Simulation summary

compound	space group	functional	calculated band gap [eV]
PuMgF6	#225	DFT-HSE06	3.86